According to r2SCAN+rVV10, the Mg-Ag-Cd compound Mg4Ag5Cd [P4/mmm] has a theoretical band gap of 0.00 eV.
At the PET-OMat-S (machine-learned potential) level, the (001) surface of NaCl-type SeSn (15.0 Å film) shows a surface formation energy of 0.14 J/m^2.
According to PBE0, CsCl-type BrCs [Pm-3m] has a theoretical band gap of 6.48 eV. Experimentally, it has a band gap of 7.3 eV.
According to r²SCAN, the (11-20) surface of Ni-Cu compound NiCu3 [R-3m] (3.7 Å film) has an electronic density of states near the Fermi level (within about 0.2 eV) of 0.757 states/eV per atom.